DFT results

1. NbWSe2Te2 (P3m1), As atom occupying a Se lattice site (As_Se) (next to 3 Nb), 12.5% As: rev-vdW-DF2 lattice constant a 3.485 Å, lattice constant c 13.43 Å, mean distance from the doped site to its 3 nearest neighbours 2.557 Å, change in volume per atom -0.052 %